Calculations on a pair of substitutional manganese (replacing copper) and interstitial oxygen atoms in Cu (copper) [Fm-3m] (108-site supercell, 4.07 Å apart, sharing 1 host neighbour, O beside 6 Cu) with r²SCAN yield a change in the relaxation volume on pairing of -0.2 Å³, a largest displacement of a host atom of 0.20 Å, a Bader charge of Mn of 0.72 e, a shortest Mn-Cu distance of 2.48 Å, a displacement of Mn off the lattice site of 0.04 Å and a Bader charge of O of -1.14 e.